Simulation summary

ωB97M-V/SMD//B3LYP-D4 with no outer waters gives aqueous [Au(C2O4)(H2O)2]⁺ (square planar, singlet, ligand bound by 2 carboxyl O; ligand, in any protonation state: oxalate) a Wiberg bond order from Au to the ligand's carboxyl O of 0.49 and a Wiberg bond order from Au to water of 0.32.